DFT results

1. calcium carbide-III: PBEsol mean clamped-ion dielectric constant 4.084, orientationally averaged refractive index in the long-wavelength limit 2.021; vs experiment: CaC2 (tetragonal, I4/mmm): refractive index 1.75 (at 589 nm, single value)